At the LAK on r2SCAN geometries level, a Zn atom (bonded to 5 O; to 4 O without the defect; 2.62 Å from the defect) at interstitial H (charge +1; as a hydroxyl; nearest metals Ga at 2.4 Å, Ga at 2.6 Å, Zn at 2.6 Å, Zn at 2.9 Å and Ga at 3.0 Å) in a-InGaZnO4 at a low density of 5.53 g/cm³ (remark: such values missed their lab check; a learned potential made the glass) shows a ⁶⁷Zn quadrupolar coupling constant C_Q of -27.8 MHz.

According to LDA, perovskite SrHfO3 with 1 Si for Hf in 8 formula units (stress-free, space group R-3, pseudocubic axes a ≤ b ≤ c) (remark: the same calculation in PBEsol on the r2SCAN+rVV10 structure missed its lab check) has an ion-clamped dielectric constant in the a direction of 4.44, an ε^∞_bb of 4.44 and an ε_∞ along c of 4.44.

At the r2SCAN-D4//ωB97X-D3(BJ) level, the reactant complex for gas-phase oxidative addition of Si2H6 to W(CO)5 to give W(SiH3)2(CO)5 (singlet) (remark: not checked against measurements) shows an enthalpy relative to the separated reactants at 298 K of -91.4 kJ mol⁻¹.

According to CCSD(T)//ωB97X-D3(BJ), electron-attachment-induced NH2 loss from gas-phase HfCl2(NH2)2 giving HfCl2(NH2)⁻ (remark: not checked against measurements) has a thermochemical threshold at 0 K of 3.49 eV.

At the ωB97M-V//PBE0-D3(BJ) level, gaseous MoHF4 shows a ground-state 2S+1 of 2.

According to LC-ωPBE-D3(BJ)/SMD//B3LYP-D4, the aqueous cleavage of the Ti-N bond of Ti(OH)3-NHTi(OH)3 (a cluster model of the oxidised surface of a nitride of Ti) by water (helped by NH3) (3 further explicit waters, etchant at 1 mol/L, hydrolysis) (remark: this method missed its lab check; the metal has fewer neighbors than in many solids, so may react far more easily than its film; the metal may hold too few waters; ωB97M-V's barriers on metals are below measured ones; forms with a further bridge, which can be much lower, were left out) has a free energy of activation ΔG_act (25 °C, max. rise from reactants or any prior minimum) of 33.9 kJ mol⁻¹ and a log10(k_Eyring/s⁻¹) per bond at 25 °C with 1 mol/L etchant of 6.8.

According to r2SCAN+rVV10, the reaction Al-O + H2O → Al-OH + H-O of one molecule with one Al-O bond in Al3O3N in non-crystalline form (at one 1.72 Å bond picked as typical, with the attacked Al bonded to 3 O and 1 N, and the leaving O to 3 Al at angles of 109° and 144° to the bond) (remark: a learned potential made the glass; other bonds change too; includes a lasting rearrangement of the glass) has a zero-point energy correction to the pre-reaction complex energy (relative to the free gas and the empty glass) of 0.14 eV.

According to harmonic transition-state theory on RPBE//rev-vdW-DF2, the reaction TaCp2* → Ta(Cp)* + (Cp)* on Si-terminated TaSi2(10-12) (remark: the surface itself rearranges; the barrier may be far too high, as the path may not begin at the reactant's lowest pose) has a log10 of the forward rate constant in s⁻¹ at 200 °C of 7.7, a log10 of the forward rate constant in s⁻¹ at 300 °C of 8.6, a log10 of the forward rate constant in s⁻¹ at 400 °C of 9.3 and a 300 °C reverse rate constant per site at unit coverages, log10(k/s⁻¹) of -2.8.